DFT results

wurtzite GaN [P63mc], F on N's site next to F on N's site, charge +1, spin 1/2, about C1 symmetry, nucleus: F with 2 Ga at 1.94 to 2.02 Å and 1 F at 2.22 Å, part of the defect, 4.18 Å from the atom with the most spin / HSE06 hybrid DFT (remark: this charge is never the stable one; rough, as it's sensitive to the k-mesh; in a test radical the isotropic part was over 25% off the all-electron value) / isotropic part of the fluorine-19 hyperfine coupling: 3.89 MHz / anisotropic hf coupling A_aniso of ¹⁹F (A∥ = A_iso + 2A_aniso): 0.76 MHz
m-HfO2, S-on-O substitution adjacent to an interstitial F atom (S_O–F_i), charge 0, spin 1/2, on the O site with 3 Hf at a mean 2.08 Å, about C1 symmetry, nucleus: F with 3 Hf at 2.24 to 2.52 Å, 4 O at 2.38 to 2.55 Å and 1 S at 2.54 Å, part of the defect, 2.54 Å from the atom with the most spin / r2SCAN on HSE06 geometries (remark: this charge is never the stable one; in a test radical the isotropic part was over 25% off the all-electron value) / isotropic part of the fluorine-19 hyperfine coupling: 28.5 MHz / anisotropic hf coupling A_aniso of ¹⁹F (A∥ = A_iso + 2A_aniso): 26.1 MHz
ZrSiO4 [No. 141], F-on-O substitution adjacent to an interstitial H atom (F_O–H_i), charge -1, spin 1/2, about C1 symmetry, nucleus: F with 1 Si at 1.96 Å, 1 H at 2.03 Å and 2 Zr at 2.25 to 2.30 Å, part of the defect, 2.3 Å from the atom with the most spin / HSE06 hybrid DFT (remark: in a test radical the isotropic part was over 25% off the all-electron value) / isotropic part of the fluorine-19 hyperfine coupling: 8.42 MHz / anisotropic hf coupling A_aniso of ¹⁹F (A∥ = A_iso + 2A_aniso): 12.7 MHz
4H-SiC [No. 186], F-on-C substitution adjacent to a Mg-on-Si substitution (F_C–Mg_Si), 4H polytype, charge 0, spin 1/2, on the hexagonal site of C and the quasi-cubic site of Si, about C1 symmetry, nucleus: F with 2 Si at 1.80 to 2.03 Å and 1 Mg at 2.06 Å, part of the defect, 2.62 Å from the atom with the most spin / r2SCAN on HSE06 geometries (remark: this charge is never the stable one; in a test radical the isotropic part was over 25% off the all-electron value) / isotropic part of the fluorine-19 hyperfine coupling: 1273 MHz / anisotropic hf coupling A_aniso of ¹⁹F (A∥ = A_iso + 2A_aniso): 65.0 MHz
tetragonal GeO2, F-on-O substitution adjacent to a N-on-O substitution (F_O–N_O), charge +1, spin 1/2, about C2v symmetry, nucleus: F with 3 Ge at 2.01 to 2.07 Å, part of the defect, 2.46 Å from the atom with the most spin / HSE06 hybrid DFT (remark: in a test radical the isotropic part was over 25% off the all-electron value) / isotropic part of the fluorine-19 hyperfine coupling: -32.9 MHz / anisotropic hf coupling A_aniso of ¹⁹F (A∥ = A_iso + 2A_aniso): 3.36 MHz
HfZrO4 [No. 7], F-on-O substitution adjacent to a N-on-O substitution (F_O–N_O), polar orthorhombic phase, Hf and Zr in alternate (001) planes, charge +1, spin 1/2, on the O site with 1 Hf and 2 Zr at a mean 2.11 Å and the O site with 2 Hf and 1 Zr at a mean 2.11 Å, about C1 symmetry, nucleus: F with 2 Zr at 2.14 to 2.29 Å and 1 Hf at 2.31 Å, part of the defect, 2.85 Å from the atom with the most spin / HSE06 hybrid DFT (remark: this charge is never the stable one; in a test radical the isotropic part was over 25% off the all-electron value) / isotropic part of the fluorine-19 hyperfine coupling: -7.46 MHz / anisotropic hf coupling A_aniso of ¹⁹F (A∥ = A_iso + 2A_aniso): 1.89 MHz
cubic Y2O3 [Ia-3], F on O's site next to Zr on Y's site, charge +1, spin 1/2, on the Y site with 6 O at a mean 2.28 Å, about C1 symmetry, nucleus: F with 3 Y at 2.29 to 2.42 Å, part of the defect, 2.81 Å from the atom with the most spin / r2SCAN on HSE06 geometries (remark: in a test radical the isotropic part was over 25% off the all-electron value) / isotropic part of the fluorine-19 hyperfine coupling: 152 MHz / anisotropic hf coupling A_aniso of ¹⁹F (A∥ = A_iso + 2A_aniso): 13.8 MHz
MgO [Fm-3m], F on O's site next to Ti on Mg's site, charge 0, spin 3/2, about Cs symmetry, nucleus: F with 3 Mg at 2.00 to 2.04 Å and 1 Ti at 2.28 Å, part of the defect, 2.28 Å from the atom with the most spin / r2SCAN on HSE06 geometries (remark: in a test radical the isotropic part was over 25% off the all-electron value) / isotropic part of the fluorine-19 hyperfine coupling: 228 MHz / anisotropic hf coupling A_aniso of ¹⁹F (A∥ = A_iso + 2A_aniso): -12.6 MHz